Compound & Space group & Method & Result \\
\hline
KLiNp$_2$Br$_8$ & P-1 & r2SCAN+U & formation energy -1.89 eV per atom \\
Sc$_5$Ni$_2$ & C2/c & r2SCAN & R(450 nm) 47 %; R(550 nm) 51 %; R(633 nm) 54 %; R(650 nm) 55 % \\